DFT results

triclinic Ca$_{4}$Cu in No. 2, neutral v$_\text{Ca}$ center (7-fold site), 30-atom cell by r2SCAN (remark: doubtful: the result may have an error that comes from the set-up or the analysis) -> average outward breathing displacement of the defect's nearest neighbours 0.204 Å
tetragonal Ti$_{2}$FeIr$_{2}$PdAl$_{2}$ in No. 115, neutral Fe$_\text{Al}$ center, 32-atom cell by r2SCAN -> average outward breathing displacement of the defect's nearest neighbours -0.006 Å, maximum host-atom displacement 0.067 Å